formula & space group & case & functional & ε_⊥ (normal to the (0001) plane) [%] \\
\hline
rhombohedral NbKO₃ & R3m & -0.75% biaxial strain parallel to (0001) & PBEsol & 0.481 \\